* YOCl(101) surface [P4/nmm], 6.6 Å thin film: LDA calculated energy band gap 4.30 eV
* Mg3SSeTe(100) surface [Imm2], 10.7 Å thin film: HSE06 calculated energy band gap 2.95 eV
* H2CrO2 [Cmc21]: HSEsol (remark: not the ground state) calculated energy band gap 2.43 eV
* Pd2Ni3 [Immm], (001) surface, 20.3 Å film: PBE calculated energy band gap 0.00 eV